{"formula": "reaction Ru(PhEt)(chd)* → Ru(chd)* + PhEt* on Ru(10-15) precovered with 5.9 O per nm²", "case": "1.69 nm² cell, PhEt: ethylbenzene, chd: 1,3-cyclohexadiene", "xc": "rev-vdW-DF2", "remark": "this method missed its lab check on clean surfaces' barriers; the layer rearranges into a higher form than its reference, and a lower one may exist; the search may have missed a lower arrangement of the layer; the clean surface's value is doubtful; the top lies below the separated reactants or products", "TS energy shift, covered minus clean surface, gas-referenced [eV]": 2.10}
{"formula": "dissociation of adsorbed HCHO into adsorbed HCO and H on Mo(110) at an EtCp precoverage of 2.3 nm⁻²", "case": "A = 1.75 nm²", "xc": "RPBE//rev-vdW-DF2", "remark": "the clean surface's cell may differ in width", "TS energy shift, covered minus clean surface, gas-referenced [eV]": 0.49}